Formula, Symmetry, System, Method, Lowest ω_opt(Γ) (< 0 if imaginary) [cm⁻¹]
LuYAl2O6, R32, -, MACE-MPA-0 (machine-learned potential), -48.25
Bi2Se3, -, 2D slab, PBE, 37.70